| crystal | system | method | remark | result |
|---|---|---|---|---|
| a-SiO₂ slab with 4.1 surface OH per nm² | reaction [C4H9O3P]H* + Hf(OtBu)4 → [C4H9O3P]Hf(OtBu)3* + tBuOH (Hf(OtBu)4 = tetrakis(tert-butoxo)hafnium) at a full inhibitor layer of butylphosphonic acid (bound by BuPO3H2 + OH* → PC4H10O3* + H2O; 3.4 per nm²), less one molecule per cell,, surface cell area 1.45 nm², p = 10 Pa | transition-state theory on rev-vdW-DF2//r²SCAN+rVV10 | not checked against measurements; a chelated product may be lower; an upper limit; one patch of a glass that a learned potential made; the slab has a lower form; with estimated vibrations | Arrhenius activation energy for desorption of the gaseous product at 250 °C 0.52 eV; log10(k_des/s⁻¹) of the gaseous product at 250 °C 12.4 |
| gaseous AlCl3(PH3) | name: trichloro(phosphine)aluminium | CCSD(T)//ωB97X-D3(BJ) | not checked against measurements | IE_v 11.19 eV; EA (adiabatic) 0.65 eV; VDE (anion) 1.97 eV |